Task: estimate the PBEsol on HSE06 geometries result for an oxygen-for-carbon substitution paired with a nitrogen-for-carbon substitution in 4H-carborundum (4H polytype, charge 0, spin 1/2, on the hexagonal site of C and the quasi-cubic site of C, about Cs symmetry, nucleus: C with 4 Si at 1.89 to 1.91 Å, 3.4 Å from the atom with the most spin) (remark: this charge is never the stable one).
Answer: ¹³C isotropic hyperfine parameter a_iso 16.7 MHz, ¹³C anisotropic hyperfine parameter b (A∥ = a + 2b) 0.34 MHz and ∫(ρ↑ − ρ↓) dV over the atom's Voronoi cell 0.004 electrons